Computed values

formula	symmetry	system	functional	atomic volume [A^3/atom]
PtSe4Ta	P2/m	1 GPa	optB88-vdW	23